First-principles data

Formula	Case	Functional	Remark	Electric quadrupole interaction constant C_Q(⁶⁷Zn) [MHz]
amorphous InGaZnO4 of low density (5.24 g/cm³)	Zn atom (bonded to 4 O; 3.93 Å from the defect) at an O vacancy (charge 0; the missing O was bonded to 1 Ga and 2 Zn; nearest metals Ga at 1.6 Å, Zn at 1.7 Å, Zn at 2.1 Å, Zn at 2.9 Å and Ga at 3.0 Å)	HSE06 on r2SCAN geometries	such values missed their lab check; a learned potential made the glass; includes a lasting rearrangement of the glass	22.2